- pristine W(110), reaction Hf(NMe2)4 → Hf(NMe2)3* + NMe2* (Hf(NMe2)4 = tetrakis(dimethylamido)hafnium) at a full inhibitor layer of diethyl disulfide (bound by Et2S2 → 2 C2H5S*; 2.7 per nm²), less one molecule per cell,, 1.48 nm² cell: optB88-vdW//r2SCAN+rVV10 (remark: not checked against measurements; the inhibitors move aside, over an unknown barrier; the reference layer relaxed to a lower form) E(adsorbed products) − E(separated reactants) -0.60 eV
- amorphous HfO2 surface with 6.7 F atoms per nm², reaction HfCl4 → HfCl3* + Cl* at a full inhibitor layer of aniline (bound by aniline → aniline*; 3.3 per nm²), 1.19 nm² cell: r2SCAN+rVV10 (remark: not checked against measurements; a surface atom is drawn up, over an unknown barrier; one patch of a glass that a learned potential made; the slab has a lower form) E(adsorbed products) − E(separated reactants) -0.65 eV
- disordered RuO2 layer on Ru(0001), with 3.8 OH per nm² (a model of ruthenium's native oxide), reaction C4H9S* → C4H9* + S* at a full inhibitor layer of butanethiol (bound by BuSH + OH* → C4H9S* + H2O; 3.8 per nm²), 1.57 nm² cell: r2SCAN+rVV10 (remark: this method missed its lab check on layers' densities and losses; a structure isn't fully relaxed; its electronic state is in doubt; one patch of a glass that a learned potential made; the products may lie far above their lowest places) energy change of reaction, with the products still adsorbed 1.51 eV
- pristine Cu(111), reaction Ru(EtCp)2 → C14H17Ru* + H* (by C-H scission; Ru(EtCp)2 = bis(ethylcyclopentadienyl)ruthenium) at a full inhibitor layer of p-toluidine (bound by toluidine → C7H8N* + ½ H2; 4.0 per nm²), less one molecule per cell,, 1.48 nm² cell: rev-vdW-DF2//r2SCAN+rVV10 (remark: not checked against measurements; the inhibitors move aside, over an unknown barrier) E(adsorbed products) − E(separated reactants) -0.04 eV
- bare cubic TaN(100), distorted, reaction MoO2Cl2 → MoO2Cl* + Cl* at a full inhibitor layer of bis(dimethylamino)dimethylsilane (bound by SiMe2(NMe2)2 → SiC4H12N* + C2H6N*; 1.3 per nm²), 1.54 nm² cell: rev-vdW-DF2//r2SCAN+rVV10 (remark: not checked against measurements; its electronic state is in doubt; the ideal slab's distortion is peculiar to this cell) E(adsorbed products) − E(separated reactants) -5.41 eV
- wurtzite-structure (B4) CoO(0001) with 5.7 bridging OH per nm², standing in for the native oxide of cobalt, reaction Mo(PhEt)2 → C16H19Mo* + H* (by C-H scission; Mo(PhEt)2 = bis(ethylbenzene)molybdenum), 1.40 nm² cell: HSE06-D3(BJ)//r2SCAN+rVV10 (remark: not checked against measurements) E(adsorbed products) − E(separated reactants) 1.17 eV
- hydroxylated monoclinic ZrO2(-111), with 4.5 bridging OH per nm², carrying the product of O-H* + Ru(EtCp)(dmpd) → O-Ru(EtCp)* + Hdmpd, reaction Ru(EtCp)* + H2 → RuH* + EtCpH, 1.33 nm² cell: rev-vdW-DF2//r2SCAN+rVV10 (remark: not checked against measurements) ΔE_rxn (separated reactants → separated products) 2.78 eV
- amorphous SiO2 surface with 4.1 F atoms per nm², reaction F* + Hf(NEtMe)4 → NEtMe* + HfF(NEtMe)3 (Hf(NEtMe)4 = tetrakis(ethylmethylamido)hafnium), 1.45 nm² cell: HSE06-D3(BJ)//r2SCAN+rVV10 (remark: not checked against measurements; one patch of a glass that a learned potential made; the slab has a lower form) E(adsorbed products) − E(separated reactants) -1.25 eV, ΔE_rxn (separated reactants → separated products) -0.72 eV, gaseous product desorption energy 0.54 eV
- amorphous MoO3 with 4.1 OH·nm⁻² representing the native oxide on molybdenum, following the surface reaction O-H* + MoF6 → O-MoF5* + HF, reaction MoF5* + H2 → MoHF4* + HF, 1.46 nm² cell: HSE06-D3(BJ)//r2SCAN+rVV10 (remark: not checked against measurements; one patch of a glass that a learned potential made; the precursor's own reaction is doubtful) ΔE_rxn (separated reactants → separated products) 0.85 eV
- Si(100)-(2×1), with one H on each dimer atom, carrying the product of Si-H* + Ru(C6H6)(chd) → Si-Ru(C6H6)(chd·H)*, reaction Ru(C6H6)(chd·H)* + H2 → RuH(C6H6)* + chd·H2, 1.18 nm² cell: r2SCAN+rVV10 (remark: not checked against measurements) ΔE_rxn (separated reactants → separated products) -0.62 eV
- Mo(110), with half a layer of O in threefold hollows (2×1), reaction RuCp2 → C10H9Ru* + H* (by C-H scission, on the surface's metal atoms; RuCp2 = bis(cyclopentadienyl)ruthenium), 1.12 nm² cell: RPBE//r2SCAN+rVV10 (remark: not checked against measurements) E(adsorbed products) − E(separated reactants) 1.01 eV
- TiN (100), bare, reaction ZrCp(NMe2)3 → C11H22N3Zr* + H* (by C-H scission, with the H going to the surface's N; ZrCp(NMe2)3 = (cyclopentadienyl)tris(dimethylamido)zirconium), 1.16 nm² cell: r2SCAN+rVV10 (remark: not checked against measurements) reaction energy with the products still adsorbed and the surface annealed, referenced to the separated reactants -1.41 eV
- Ge(100)-(2×1) with H-Ge-Ge-H surface dimers (one H per dimer atom), reaction Ge-H* + Si2H6 → Ge-SiH2(SiH3)* + H2, 1.28 nm² cell: ωB97M-V//r2SCAN+rVV10 with a CCSD(T) cluster correction (remark: not checked against measurements; other bonds change too) E(adsorbed products) − E(separated reactants) -0.52 eV, ΔE_rxn (separated reactants → separated products) -0.46 eV, gaseous product desorption energy 0.06 eV
- pristine Ru(0001), reaction Ir(MeCp)(chd) → Ir(MeCp)* + chd* (Ir(MeCp)(chd) = (1,3-cyclohexadiene)(methylcyclopentadienyl)iridium), 1.01 nm² cell: optB88-vdW//r2SCAN+rVV10 (remark: not checked against measurements) reaction energy with the products still adsorbed and the surface annealed, referenced to the separated reactants -3.70 eV
- bare TiC(100), reaction RuCp2 → Ru(C5H5)* + C5H5* (RuCp2 = bis(cyclopentadienyl)ruthenium), 1.21 nm² cell: rev-vdW-DF2//r2SCAN+rVV10 (remark: not checked against measurements; the path was followed in a higher electronic state) reaction energy with the products still adsorbed and the surface annealed, referenced to the separated reactants -0.53 eV